{"formula": "indium gallium zinc oxide", "sg": "No. 10", "case": "F–Li complex (F_i–Li_Zn), with its cations ordered, net spin 2 μB at charge 0 and 1 μB at charge -1", "xc": "DD-r2SCAN", "remark": "the same atoms are lower as another defect", "mass-weighted structural difference ΔQ = (Σ mi ΔR_i²)^½ between charge states 0 and -1 [amu^½ Å]": 3.66, "maximum displacement of any atom between the q = 0 and q = -1 geometries [angstrom]": 0.23}
{"formula": "rupture of the Si–N bond of Si(NHSiH3)F2-NHSiH3 (a molecular model of silicon nitride) by the OH⁻ anion together with the N(CH3)4⁺ cation in water", "case": "3 further explicit waters, etchant at 1 mol/L, its parts already together, associative path", "xc": "ωB97M-V/SMD//B3LYP-D4", "remark": "this method missed its lab check; ωB97M-V's Si-N barriers are far below those from measured etch rates", "Gibbs free energy barrier at 25 °C (largest rise from the reactants or any preceding minimum) [kJ/mol]": 52.1, "decadic logarithm of the Eyring–Polanyi rate per bond in s⁻¹ at 25 °C with the pre-formed etchant complex at 1 mol dm⁻³": 3.7}
{"formula": "interstitial F in amorphous Ga2O3", "case": "mean over sites", "xc": "HISS", "remark": "a learned potential made the glass; not checked against measurements; a lower hop is often missed; one hop doesn't show how mobile it is", "lowest single-jump migration energy of F (charge -1) [eV]": 0.97}
{"formula": "4H-SiC(000-1) with one H on each top C atom, after adsorbing 6.1 HF per nm²", "case": "0.98 nm² cell", "xc": "RPBE//r2SCAN+rVV10", "remark": "a rebuilt layer, which a real surface needn't reach; on the hexagonally stacked one of this polytype's two terraces; r2SCAN+rVV10 missed its lab check on level shifts", "change in vacuum level on surface modification, aligned to the potential in the slab interior [eV]": 1.43}
{"formula": "reaction Ni(iPr-dad)2(g) + 24 N2O(g) → Ni(s) + 12 CO2(g) + 4 HCN(g) + 14 H2(g) + 24 N2(g)", "case": "iPr-dad: 1,4-diisopropyl-1,4-diazabutadiene", "xc": "ωB97M(2) with measured sublimation enthalpies", "remark": "the same calculation in ωB97M-V missed its lab check", "heat of reaction at 298 K (ΔH) [eV]": -63.51}
{"formula": "the reaction Si(CH3)3(N(C(CH3)(NCH3))(CH3))* → Me-amd* + Si(CH3)3* on Co(0001)", "case": "Me-amd: N,N'-dimethylacetamidinate", "xc": "optB88-vdW//rev-vdW-DF2", "remark": "the same calculation in rev-vdW-DF2 missed its lab check", "reaction barrier measured from the adsorbed reactant [eV]": 1.01, "transition-state level on the energy profile, with the gas-phase reactant as zero [eV]": -0.43}
{"formula": "gaseous SbCl3(py)⁺", "case": "doublet, cation of: trichloro(pyridine)antimony", "xc": "ωB97X-D3(BJ)", "Hirshfeld charge on Sb [e]": 0.65, "Hirshfeld q_min(Cl) [e]": -0.07, "maximum Cl partial atomic charge (Hirshfeld) [e]": -0.04, "summed Hirshfeld atomic charges of the pyridine ligand [e]": 0.54, "Hirshfeld spin population on the Sb atom": 0.33, "least positive Hirshfeld spin population of any chlorine atom": 0.07}
{"formula": "oxygen at an interstitial site near the junction of orthorhombic-phase Hf0.5Zr0.5O2(100) and amorphous SiO2", "case": "0.8 Å into the amorphous SiO2 from interface 2, bonded to 1 O + 1 Si at charge +2, bonded to 1 Hf + 2 Si at charge -2", "xc": "HSE06", "remark": "one site in one model", "total spin magnetization in charge state 0 [Bohr magnetons]": 0.00, "closest-neighbor bond length of the O atom, to another O, charge state 0 [angstrom]": 1.429, "IAO charge of the O atom, charge state 0 [e]": -0.43}
{"formula": "intact Si–O bond near the interface between SiO2 and Si(001)", "case": "0.7 Å into the amorphous SiO2 from interface 1, total charge 0, reaction: among the atoms of Si-O + HF, a step that breaks F-H and forms Si-F and O-H", "xc": "HSE06 + transition-state theory with a kT/h prefactor", "remark": "one path at one site in one model; a more direct path may be much lower; not checked against measurements", "log10 of the backward rate constant in s⁻¹, including ZPE correction, at 125 °C": 9.7, "log10 of the backward rate constant in s⁻¹, including ZPE correction, at 400 °C": 11.2}
{"formula": "gaseous IrCl(OH)", "case": "name: chloro(hydroxo)iridium", "xc": "G0W0@ωB97X-D3(BJ)//ωB97X-D3(BJ)", "remark": "not checked against measurements", "vertical ionization energy from occupied level 13 (counted from the HOMO, degenerate levels as one) [eV]": 13.9, "vertical ionization energy from occupied level 14 (counted from the HOMO, degenerate levels as one) [eV]": 14.6, "vertical ionization energy from occupied level 15 (counted from the HOMO, degenerate levels as one) [eV]": 14.9, "vertical ionization energy from occupied level 16 (counted from the HOMO, degenerate levels as one) [eV]": 17.8, "vertical ionization energy from occupied level 17 (counted from the HOMO, degenerate levels as one) [eV]": 18.2, "vertical ionization energy from occupied level 18 (counted from the HOMO, degenerate levels as one) [eV]": 24.9}
{"formula": "O vacancy with 2 La substituting for 2 neighboring Hf near the a-HfO2/a-SiO2 interface", "case": "2.7 Å into the amorphous HfO2 from interface 1", "xc": "r²SCAN", "remark": "one site in one model; a metastable level in HSE06; the glass itself may hold the carrier; includes a wider rearrangement of the stack; the same calculation in HSE06 missed its lab check", "E(+1/0) − EV, with EV of amorphous HfO2 [eV]": 0.31}
{"formula": "wurtzite aluminium nitride", "sg": "No. 186", "case": "Ti–S complex (Ti_Al–S_N), in its lowest form at each charge", "xc": "HSE06", "remark": "the pair may not be bound; not checked against measurements", "minimum principal component of the elastic dipole tensor, charge state +2, Fermi level at the valence band maximum (positive for expansion) [eV]": 16.0, "intermediate principal value of the force dipole tensor (elastic dipole, positive for dilation of the crystal) in the +2 charge state, EF at the valence band top [eV]": 16.0, "most positive principal value of the elastic dipole tensor for charge state +2, Fermi level pinned at the VBM (positive for an expansive defect) [eV]": 24.4}
{"formula": "ceric oxide", "sg": "No. 225", "case": "(311) cleavage, fluorite-type structure, cut between atomic planes 0.82 Å apart, with O outermost on both sides", "xc": "r2SCAN+rVV10 on r2SCAN geometries", "remark": "not checked against measurements", "rigid W_sep (both faces together, unrelaxed) [J/m²]": 6.06, "ideal cleavage strength (rigid separation, estimated at the opening where the r2SCAN stress peaks) [GPa]": 33.2}
{"formula": "fluorinated monoclinic HfO2(-111), with 18.3 F per nm²", "case": "surface Hf atom (bonded to 3 O, 4 F and H; 2.2 Å below the adsorbate-free surface's top heavy atom) beside intact adsorbed trisilylamine, coverage 0.76 per nm²", "xc": "r2SCAN+rVV10", "remark": "the surface is metastable, as it has a lower form; a bond of the surface opens", "minimum Hf–O bond length [angstrom]": 1.96, "longest Hf–O bond length [angstrom]": 2.25, "minimum Hf–F bond length [angstrom]": 2.03, "longest Hf–F bond length [angstrom]": 2.37, "d_Hf-H [angstrom]": 2.14}
{"formula": "zinc blende SiGe", "case": "P–P complex (P_Si–P_Ge), an ordered alloy, charge +1, C3v symmetry", "xc": "RPBE at r2SCAN's lattice", "mean distance from P to 3 Si neighbours for the defect's P nearest to Si, 64-site cell, one k-point [angstrom]": 2.315, "mean distance from P to 3 Ge neighbours for the defect's P nearest to Ge, 64-site cell, one k-point [angstrom]": 2.400}
{"formula": "amorphous As2Se3 network", "case": "one N2 molecule, at one cell's bottleneck, centred 2.36 Å from the nearest atom of the undisturbed glass, closest contact N to Se 2.76 Å", "xc": "transition-state theory on r2SCAN+rVV10", "remark": "not checked against measurements; a learned potential made the glass; one of the path's saddles is unconfirmed, so the barrier may be too low; a lower path may be missing; uncertain by an order of magnitude or more; a real film may be far more permeable", "log10 P at 25 °C for that cell (dilute-gas permeability P in mol/(m·s·Pa))": -33.3, "log10 P at 200 °C for that cell (dilute-gas permeability P in mol/(m·s·Pa))": -26.5, "log10 P at 400 °C for that cell (dilute-gas permeability P in mol/(m·s·Pa))": -23.0}
{"formula": "C-type yttrium sesquioxide", "case": "Sn substituting for Y, charge 0, spin 1/2, on the Y site with 6 O at a mean 2.28 Å, about S6 symmetry", "xc": "PBEsol on HSE06 geometries", "remark": "this charge is never the stable one", "spin population summed over all O atoms [electrons]": 0.60, "spin population summed over all Sn atoms [electrons]": 0.30, "spin population summed over all Y atoms [electrons]": 0.11}
{"formula": "Al(CH3)3F* → Al(CH3)3* + F* on C-precovered, Al-terminated Al3Ta(110) (8.6 C/nm²)", "case": "1.4 nm² cell", "xc": "harmonic transition-state theory on r2SCAN+rVV10//rev-vdW-DF2", "remark": "the same calculation in rev-vdW-DF2 missed its lab check on clean surfaces' barriers; the surface itself rearranges; the layer rearranges into a lower form than its reference; the layer has a lower arrangement that the search missed; counts from the reactant's rearranged layer; may include a further rebuilding of the surface; further bonds break past the saddle", "decadic logarithm of the forward rate coefficient in s⁻¹ at 200 °C": 2.5, "decadic logarithm of the forward rate coefficient in s⁻¹ at 300 °C": 4.6, "decadic logarithm of the forward rate coefficient in s⁻¹ at 400 °C": 6.1}
{"formula": "bond scission in AlI3* yielding AlI2* + I* on Al-terminated Al3Ti(110) after adsorption of an additional 17.1 Al atoms nm⁻²", "case": "1.4 nm² cell", "xc": "harmonic transition-state theory on RPBE//rev-vdW-DF2", "remark": "the surface itself rearranges; may be too fast, as any rise to the separated fragments isn't counted", "decadic logarithm of the forward rate coefficient in s⁻¹ at 200 °C": 12.5, "decadic logarithm of the forward rate coefficient in s⁻¹ at 300 °C": 12.5, "decadic logarithm of the forward rate coefficient in s⁻¹ at 400 °C": 12.5}
{"formula": "In-Ga-Zn oxide (amorphous, 3:2:1 metal atomic ratio)", "case": "O atom (bonded to 3 In and 1 Ga; 2.82 Å from the defect) at interstitial H (charge -1; as H on metal; nearest metals Ga at 1.5 Å, In at 2.3 Å, Ga at 3.4 Å, Ga at 3.7 Å and Zn at 3.8 Å)", "xc": "LAK on r2SCAN geometries", "remark": "such values missed their lab check; a learned potential made the glass; usually not the lowest form at this charge; includes a lasting rearrangement of the glass", "nuclear quadrupole coupling constant C_Q of ¹⁷O [MHz]": 3.27}
{"formula": "N2H4* → 2 NH2* step on Mo(321) bearing an adlayer of 12.6 NH/nm²", "case": "1.11 nm² cell", "xc": "rev-vdW-DF2", "remark": "this method missed its lab check on clean surfaces' barriers; the barrier may be too high, as the path starts above the reactants' lowest state; any barrier to entering the layer is left out", "transition-state level on the energy profile, with the gas-phase reactant as zero [eV]": -0.59}
{"formula": "surface reaction cod* + O* → cyclo[CCH2CH2CHCHCH2CH2CH]* + OH* on the (100) facet of Ir", "case": "cod: 1,5-cyclooctadiene", "xc": "r2SCAN+rVV10//rev-vdW-DF2", "remark": "the same calculation in rev-vdW-DF2 missed its lab check", "Ea relative to separately adsorbed reactants [eV]": 0.76}
{"formula": "a-Ga-Zn-O (cation ratio Ga:Zn = 1:5)", "case": "Zn atom (bonded to 4 O; 3.85 Å from the defect) at an O vacancy (charge 0; the missing O was bonded to 4 Zn; nearest metals Zn at 1.6 Å, Zn at 1.7 Å, Zn at 1.9 Å, Zn at 2.4 Å and Zn at 3.1 Å)", "xc": "LAK on r2SCAN geometries", "remark": "such values missed their lab check; a learned potential made the glass", "⁶⁷Zn quadrupolar coupling constant C_Q [MHz]": -13.7}
{"formula": "alpha-quartz silicon(IV) oxide", "sg": "No. 154", "case": "Ga–Ga complex (Ga_Si–Ga_Si), charge -1, spin 1/2, about C1 symmetry, nucleus: Ga with 4 O at 1.77 to 1.92 Å, part of the defect, 1.92 Å from the atom with the most spin", "xc": "DD-PBE0 on HSE06 geometries", "remark": "the isotropic part lacks core polarization", "A_iso(⁶⁹Ga) [MHz]": -66.6, "anisotropic part (A∥ − a_iso)/2 of the ⁶⁹Ga hyperfine interaction [MHz]": -1.63}
{"formula": "monoclinic ZrO2", "sg": "P21/c", "case": "Cl on O's site next to Ta on Zr's site, charge +1, spin 1/2, on the O site with 3 Zr at a mean 2.09 Å, about C1 symmetry, nucleus: Zr with 7 O at 2.05 to 2.26 Å, 3.49 Å from the atom with the most spin", "xc": "HSE06", "net spin within the atom's Voronoi cell [electrons]": 0.008, "PAW-sphere s spin population of the atom [electrons]": 0.002, "d-orbital spin population in the atom's PAW sphere [electrons]": 0.006}
{"formula": "aqueous cleavage of the Si-Si bond of SiH-Si at a corner of a ten-atom cage cut from silicon and capped with H, as on a (111) face (a cluster model of silicon) by F⁻ with NH4⁺", "case": "3 further explicit waters, etchant at 1 mol/L, its parts already together, direct path with no adduct", "xc": "ωB97M-V/SMD//B3LYP-D4", "remark": "this method missed its lab check; the change with temperature is unreliable; rough, as its top isn't a saddle; B3LYP-D4 and ωB97M-V disagree, so the saddle may be misplaced", "Gibbs free energy barrier at 80 °C (largest rise from the reactants or any preceding minimum) [kJ/mol]": 120.5, "decadic logarithm of the Eyring–Polanyi rate per bond in s⁻¹ at 80 °C with the pre-formed etchant complex at 1 mol dm⁻³": -5.0}
{"formula": "In-Ga-Zn oxide (amorphous, 3:1:1 metal atomic ratio)", "case": "O atom (bonded to 3 In and 1 Zn; 3.85 Å from the defect) at interstitial H (charge +1; as a hydroxyl; nearest metals In at 2.3 Å, In at 2.6 Å, In at 2.7 Å, In at 2.9 Å and In at 3.3 Å)", "xc": "r²SCAN", "remark": "not checked against measurements; a learned potential made the glass; includes a lasting rearrangement of the glass; without the cell's charged background, about 0.2 eV higher per unit of positive charge; with the core hole its sign may differ", "initial-state ΔBE(O 1s) vs. the O mean in the defect-free film [eV]": 0.38, "initial-state O 1s core-level shift (CLS) from the same atom's binding energy in the pristine structure [eV]": -0.03}
{"formula": "Cl substituting for Si at the coincidence interface of B20 CoSi(001) with Ru(0001)", "case": "substituting on the most open Si site, one solute atom per 0.96 nm², matched at 5:15 surface cells, rotated by 11.6°, Ru strained by 2.5% and -1.4%", "xc": "r²SCAN", "remark": "not checked against measurements; an idealized interface, with no sites tried inside the Ru; r2SCAN probably overstates its magnetism; may not be fully relaxed; the host has moments that may be an artifact; the interface was relaxed in a higher electronic state", "bulk-to-segregation-site energy difference for the solute, substitutional in bulk CoSi as reference (negative = exothermic segregation) [eV]": -1.69}
{"formula": "gas-phase dissociation IrCp(CO)(NCMe)⁺ (rearranged) → IrCp(NCMe) + CO⁺", "case": "NCMe: acetonitrile", "xc": "ωB97M-V//ωB97X-D3(BJ)", "remark": "not checked against measurements", "ΔE_diss(0 K) [eV]": 9.68}
{"formula": "AlP", "sg": "F-43m", "case": "in tension along [100], other stresses relaxed", "xc": "PBEsol", "remark": "the same calculation in r2SCAN missed its lab check; in r2SCAN an instability sets in before the peak", "ideal tensile strength (first maximum of the true stress) [GPa]": 29.9}
{"formula": "amorphous In-Ga-Zn oxide (In:Ga:Zn = 1:1:2)", "case": "O atom (bonded to 1 In, 1 Ga and 1 Zn; 2.91 Å from the defect) at interstitial H (charge -1; as H on metal; nearest metals Zn at 1.7 Å, In at 2.0 Å, In at 2.8 Å, Zn at 3.1 Å and Ga at 3.4 Å)", "xc": "LAK on r2SCAN geometries", "remark": "such values missed their lab check; a learned potential made the glass; usually not the lowest form at this charge", "nuclear quadrupole coupling constant C_Q of ¹⁷O [MHz]": 4.15}
{"formula": "amorphous Ga-Zn oxide (Ga:Zn = 1:1)", "case": "Ga atom (bonded to 5 O; to 6 O without the defect; 3.50 Å from the defect) at interstitial H (charge -1; as a hydroxyl; nearest metals Zn at 2.2 Å, Zn at 2.5 Å, Ga at 2.7 Å, Ga at 2.8 Å and Ga at 3.0 Å)", "xc": "r²SCAN", "remark": "such values missed their lab check; a learned potential made the glass; metals trap two of the electrons", "⁷¹Ga quadrupole coupling C_Q (eQV_zz/h) [MHz]": 14.9, "electric field gradient asymmetry parameter": 0.77}